DFT results

[r2SCAN] Au2 Fe1 Pd5 (I4/mmm, No. 139): magnetisation = 0.44 T, spin polarisation at Fermi level = -55 %
[r2SCAN] Ge2 Mn1 Ti2 (P4/mbm, No. 127): magnetisation = 0.33 T, spin polarisation at Fermi level = 4 %
[r2SCAN+rVV10] Ba8 N1 S3 Se3 (R-3m, No. 166): magnetisation = 0.021 T, spin polarisation at Fermi level = 59 %
[r2SCAN] Ag1 Ba6 Rh1 (R-3, No. 148): magnetisation = 0.016 T, spin polarisation at Fermi level = -20 %